Calculated properties

According to G0W0@ωB97X-D3(BJ)//ωB97X-D3(BJ), gaseous Ru(PhEt)(dmbd) (name: (2,3-dimethylbutadiene)(ethylbenzene)ruthenium) (remark: not checked against measurements) has a binding energy of occupied level 19, counted from the highest, with levels of like energy grouped of 15.5 eV, a binding energy of occupied level 20, counted from the highest, with levels of like energy grouped of 15.9 eV, a binding energy of occupied level 21, counted from the highest, with levels of like energy grouped of 17.4 eV, a binding energy of occupied level 22, counted from the highest, with levels of like energy grouped of 19.2 eV, a binding energy of occupied level 23, counted from the highest, with levels of like energy grouped of 19.9 eV and a binding energy of occupied level 24, counted from the highest, with levels of like energy grouped of 20.9 eV.
At the G0W0@ωB97X-D3(BJ)//ωB97X-D3(BJ) level, gaseous Ir(C5Me5)(CO) (name: carbonyl(pentamethylcyclopentadienyl)iridium) (remark: not checked against measurements; a ground state's spin is unsure) shows a binding energy of occupied level 19, counted from the highest, with levels of like energy grouped of 14.6 eV, a binding energy of occupied level 20, counted from the highest, with levels of like energy grouped of 14.9 eV, a binding energy of occupied level 21, counted from the highest, with levels of like energy grouped of 14.9 eV, a binding energy of occupied level 22, counted from the highest, with levels of like energy grouped of 15.6 eV, a binding energy of occupied level 23, counted from the highest, with levels of like energy grouped of 15.9 eV and a binding energy of occupied level 24, counted from the highest, with levels of like energy grouped of 17.2 eV.
At the G0W0@ωB97X-D3(BJ)//ωB97X-D3(BJ) level, gaseous α-terpinene (name: 1-isopropyl-4-methyl-1,3-cyclohexadiene) shows a binding energy of occupied level 19, counted from the highest, with levels of like energy grouped of 19.7 eV.
At the G0W0@ωB97X-D3(BJ)//ωB97X-D3(BJ) level, gaseous Ir(NMe2)2 (name: bis(dimethylamido)iridium) (remark: not checked against measurements) shows a binding energy of occupied level 19, counted from the highest, with levels of like energy grouped of 22.8 eV and a binding energy of occupied level 20, counted from the highest, with levels of like energy grouped of 27.4 eV.
At the G0W0@ωB97X-D3(BJ)//ωB97X-D3(BJ) level, gaseous W(NtBu)2(NMe2)2 (name: bis(tert-butylimido)bis(dimethylamido)tungsten (BTBMW)) (remark: not checked against measurements) shows a binding energy of occupied level 19, counted from the highest, with levels of like energy grouped of 17.4 eV, a binding energy of occupied level 20, counted from the highest, with levels of like energy grouped of 19.8 eV, a binding energy of occupied level 21, counted from the highest, with levels of like energy grouped of 22.1 eV, a binding energy of occupied level 22, counted from the highest, with levels of like energy grouped of 22.4 eV, a binding energy of occupied level 23, counted from the highest, with levels of like energy grouped of 22.6 eV and a binding energy of occupied level 24, counted from the highest, with levels of like energy grouped of 26.3 eV.
At the G0W0@ωB97X-D3(BJ)//ωB97X-D3(BJ) level, gaseous PtOCl2 (name: dichlorooxoplatinum) (remark: not checked against measurements; a ground state's spin is unsure) shows a binding energy of occupied level 19, counted from the highest, with levels of like energy grouped of 15.7 eV, a binding energy of occupied level 20, counted from the highest, with levels of like energy grouped of 16.3 eV, a binding energy of occupied level 21, counted from the highest, with levels of like energy grouped of 16.8 eV, a binding energy of occupied level 22, counted from the highest, with levels of like energy grouped of 17.2 eV, a binding energy of occupied level 23, counted from the highest, with levels of like energy grouped of 17.3 eV and a binding energy of occupied level 24, counted from the highest, with levels of like energy grouped of 25.2 eV.
At the G0W0@ωB97X-D3(BJ)//ωB97X-D3(BJ) level, gaseous SnCl2(OiPr) (name: dichloro(isopropoxo)tin) (remark: not checked against measurements) shows a binding energy of occupied level 19, counted from the highest, with levels of like energy grouped of 15.9 eV, a binding energy of occupied level 20, counted from the highest, with levels of like energy grouped of 17.2 eV, a binding energy of occupied level 21, counted from the highest, with levels of like energy grouped of 19.6 eV, a binding energy of occupied level 22, counted from the highest, with levels of like energy grouped of 22.8 eV, a binding energy of occupied level 23, counted from the highest, with levels of like energy grouped of 24.7 eV and a binding energy of occupied level 24, counted from the highest, with levels of like energy grouped of 24.7 eV.
According to G0W0@ωB97X-D3(BJ)//ωB97X-D3(BJ), gaseous Cu(dmap)2 (name: bis(1-dimethylamino-2-propoxo)copper) (remark: not checked against measurements) has a binding energy of occupied level 19, counted from the highest, with levels of like energy grouped of 11.9 eV, a binding energy of occupied level 20, counted from the highest, with levels of like energy grouped of 12.3 eV, a binding energy of occupied level 21, counted from the highest, with levels of like energy grouped of 12.3 eV, a binding energy of occupied level 22, counted from the highest, with levels of like energy grouped of 12.3 eV, a binding energy of occupied level 23, counted from the highest, with levels of like energy grouped of 12.4 eV and a binding energy of occupied level 24, counted from the highest, with levels of like energy grouped of 12.4 eV.
According to G0W0@ωB97X-D3(BJ)//ωB97X-D3(BJ), gaseous SiH2(NEtMe) (name: (ethylmethylamido)dihydridosilicon) (remark: not checked against measurements) has a binding energy of occupied level 19, counted from the highest, with levels of like energy grouped of 28.0 eV.
At the G0W0@ωB97X-D3(BJ)//ωB97X-D3(BJ) level, gaseous RhCp(chd) (name: (1,3-cyclohexadiene)(cyclopentadienyl)rhodium) (remark: not checked against measurements) shows a binding energy of occupied level 19, counted from the highest, with levels of like energy grouped of 19.3 eV, a binding energy of occupied level 20, counted from the highest, with levels of like energy grouped of 19.8 eV, a binding energy of occupied level 21, counted from the highest, with levels of like energy grouped of 22.4 eV, a binding energy of occupied level 22, counted from the highest, with levels of like energy grouped of 22.9 eV, a binding energy of occupied level 23, counted from the highest, with levels of like energy grouped of 23.6 eV and a binding energy of occupied level 24, counted from the highest, with levels of like energy grouped of 25.9 eV.
At the G0W0@ωB97X-D3(BJ)//ωB97X-D3(BJ) level, gaseous Ir(C5Me5)(CO)2 (name: dicarbonyl(pentamethylcyclopentadienyl)iridium) (remark: not checked against measurements) shows a binding energy of occupied level 19, counted from the highest, with levels of like energy grouped of 15.5 eV, a binding energy of occupied level 20, counted from the highest, with levels of like energy grouped of 15.8 eV, a binding energy of occupied level 21, counted from the highest, with levels of like energy grouped of 16.2 eV, a binding energy of occupied level 22, counted from the highest, with levels of like energy grouped of 17.3 eV, a binding energy of occupied level 23, counted from the highest, with levels of like energy grouped of 18.1 eV and a binding energy of occupied level 24, counted from the highest, with levels of like energy grouped of 18.5 eV.
At the G0W0@ωB97X-D3(BJ)//ωB97X-D3(BJ) level, gaseous Ti(OMe)4(SMe2) (name: (dimethyl sulfide)tetramethoxotitanium) (remark: not checked against measurements) shows a binding energy of occupied level 19, counted from the highest, with levels of like energy grouped of 22.9 eV, a binding energy of occupied level 20, counted from the highest, with levels of like energy grouped of 25.1 eV and a binding energy of occupied level 21, counted from the highest, with levels of like energy grouped of 29.6 eV.
According to G0W0@ωB97X-D3(BJ)//ωB97X-D3(BJ), gaseous NbF5(SMe2) (name: (dimethyl sulfide)pentafluoroniobium) (remark: not checked against measurements) has a binding energy of occupied level 19, counted from the highest, with levels of like energy grouped of 35.2 eV and a binding energy of occupied level 20, counted from the highest, with levels of like energy grouped of 36.2 eV.
At the G0W0@ωB97X-D3(BJ)//ωB97X-D3(BJ) level, gaseous IrCl3(NH2) (name: amidotrichloroiridium) (remark: not checked against measurements) shows a binding energy of occupied level 19, counted from the highest, with levels of like energy grouped of 24.6 eV, a binding energy of occupied level 20, counted from the highest, with levels of like energy grouped of 25.2 eV and a binding energy of occupied level 21, counted from the highest, with levels of like energy grouped of 28.3 eV.
According to G0W0@ωB97X-D3(BJ)//ωB97X-D3(BJ), gaseous SnMe2(CF3) (name: dimethyl(trifluoromethyl)tin) (remark: not checked against measurements) has a binding energy of occupied level 19, counted from the highest, with levels of like energy grouped of 22.9 eV, a binding energy of occupied level 20, counted from the highest, with levels of like energy grouped of 37.3 eV and a binding energy of occupied level 21, counted from the highest, with levels of like energy grouped of 39.8 eV.
At the G0W0@ωB97X-D3(BJ)//ωB97X-D3(BJ) level, gaseous CoCp(C2H4)2 (name: (cyclopentadienyl)bis(ethylene)cobalt) (remark: not checked against measurements) shows a binding energy of occupied level 19, counted from the highest, with levels of like energy grouped of 18.0 eV, a binding energy of occupied level 20, counted from the highest, with levels of like energy grouped of 18.8 eV, a binding energy of occupied level 21, counted from the highest, with levels of like energy grouped of 19.2 eV, a binding energy of occupied level 22, counted from the highest, with levels of like energy grouped of 22.6 eV, a binding energy of occupied level 23, counted from the highest, with levels of like energy grouped of 23.5 eV and a binding energy of occupied level 24, counted from the highest, with levels of like energy grouped of 24.0 eV.
According to G0W0@ωB97X-D3(BJ)//ωB97X-D3(BJ), gaseous ScCl2(NEt2) (name: dichloro(diethylamido)scandium) (remark: not checked against measurements) has a binding energy of occupied level 19, counted from the highest, with levels of like energy grouped of 23.6 eV, a binding energy of occupied level 20, counted from the highest, with levels of like energy grouped of 25.4 eV, a binding energy of occupied level 21, counted from the highest, with levels of like energy grouped of 27.8 eV and a binding energy of occupied level 22, counted from the highest, with levels of like energy grouped of 39.4 eV.
At the G0W0@ωB97X-D3(BJ)//ωB97X-D3(BJ) level, gaseous MoOCl(NMe2) (name: chloro(dimethylamido)oxomolybdenum) (remark: not checked against measurements; a ground state's spin is unsure) shows a binding energy of occupied level 19, counted from the highest, with levels of like energy grouped of 16.3 eV, a binding energy of occupied level 20, counted from the highest, with levels of like energy grouped of 16.7 eV, a binding energy of occupied level 21, counted from the highest, with levels of like energy grouped of 20.8 eV, a binding energy of occupied level 22, counted from the highest, with levels of like energy grouped of 23.7 eV, a binding energy of occupied level 23, counted from the highest, with levels of like energy grouped of 23.9 eV and a binding energy of occupied level 24, counted from the highest, with levels of like energy grouped of 27.7 eV.